DFT results

Calculations on Bi1 Lu2 Te1 in R-3m, rhombohedral with SevenNet-l3i5 (machine-learned potential) (remark: without LO-TO splitting) yield a highest optical phonon frequency at Γ of 98 cm⁻¹.